compound, case, functional, remark, result
adsorbate-free β-Si3N4(0001), "Si atom (in C4H9Si; bonded to 4 C) of reacted SiMe4 (split into C4H9Si (on Si) and 3 × H (on N)), adsorbed at a surface density of 0.67 × 10¹⁴ per cm²", r²SCAN ΔSCF on r²SCAN+rVV10 geometries, "its lab check passed, but had no case like this; the surface is metastable, as it has a lower form; other products may be lower", "Si 2p3/2 binding energy (referenced to the vacuum level of the adsorbate-free surface, calibrated to one measured line) 106.18 eV; Si 2p3/2 relative binding energy (substrate line set to zero) -0.63 eV; Si 2p3/2 initial-state shift vs. the substrate line -0.69 eV; relaxation contribution to the Si 2p3/2 chemical shift with respect to the substrate peak 0.06 eV"
"GaAs(100)-(2×2), ending in As dimers with one H each", "Si atom (in C5H16NSi, which has no bond to the surface; bonded to 3 C and N) of reacted SiMe3(NMe2) (turned into C5H16NSi (with H from the slab, with no bond to the surface)), adsorbed at a surface density of 0.78 × 10¹⁴ per cm²", r²SCAN ΔSCF on r²SCAN+rVV10 geometries, "its lab check passed, but had no case like this; other products may be lower", "Si 2p3/2 binding energy (referenced to the vacuum level of the adsorbate-free surface, calibrated to one measured line) 107.09 eV"
bare Rh(111), "Si atom (in SiH; bonded to H, and to 3 Rh of the surface) of the adsorbed product of the step SiH2Cl* → SiH2* + Cl* (earlier: SiH2Cl2 dissociates at its bond to Cl), coverage 1.01 per nm²", r²SCAN ΔSCF on r²SCAN+rVV10 geometries, "its lab check passed, but had no case like this; the product may have lower forms", Si 2p3/2 core-level binding energy relative to EF (calibrated against one experimental peak) 99.03 eV
α-cristobalite SiO2(101) with 4.9 OCH3 per nm², "Si atom (in Cl3Si; bonded to 3 Cl, and to O of the surface) of reacted SiCl4 (split into Cl3Si (on O) and CH3Cl (with CH3 from the slab, with no bond to the surface)), coverage 0.61 per nm²", HSE06 ΔSCF on r²SCAN+rVV10 geometries, "its lab check passed, but had no case like this; other products may be lower", "Si 2p3/2 binding energy (referenced to the vacuum level of the adsorbate-free surface, calibrated to one measured line) 108.67 eV; Si 2p3/2 relative binding energy (substrate line set to zero) 1.05 eV"